When O vacancy near the amorphous Al$_{2}$O$_{3}$/amorphous InGaZn$_{4}$O$_{7}$ interface (6.7 Å into the amorphous InGaZn4O7 from interface 2, at a site bonded to 1 Ga + 1 In + 1 Zn) is calculated with r2SCAN (remark: one site in one model; a metastable level in HSE06; the glass itself may hold the carrier; the same calculation in HSE06 missed its lab check), the (+1/0) charge transition level above the VBM of amorphous InGaZn$_{4}$O$_{7}$ is 0.64 eV.
When an O vacancy with added S near the interface of amorphous HfO2 on amorphous InGaZn4O7 (0.6 Å into the amorphous InGaZn4O7 from interface 1) is calculated with TASK (remark: one site in one model; a metastable level in HSE06; the glass itself may hold the carrier; includes a wider rearrangement of the stack; the same calculation in HSE06 missed its lab check), the (+4/+3) charge transition level above the VBM of amorphous InGaZn$_{4}$O$_{7}$ is 1.87 eV, the (+3/+2) charge transition level above the VBM of amorphous InGaZn$_{4}$O$_{7}$ is 0.13 eV and the (+2/+1) charge transition level above the VBM of amorphous InGaZn$_{4}$O$_{7}$ is 1.81 eV.